Simulation summary

[HSEsol] Ti4Mn4Co4Sn3Ge (space group P-43m, cubic) (remark: doubtful: it includes the strain energy of another functional's geometry): mixing energy relative to TiMnCoGe and TiMnCoSn in the F-43m structure = 14.72 meV/atom